CdSiO$_3$ in No. 148 by DFT-r2SCAN => magnetic moment per atom 0.00 μB/atom
400 °C-annealed InAs with a GaAs content of 47% and zinc doping of 10^18.5 cm⁻³ (growth conditions: 850 °C, anion share 0.6, 10^−1 bar hydrogen) by HSE (33% exact exchange) defect and phase energies with PBEsol corrections in mass action => dopant supersaturation -0.647 eV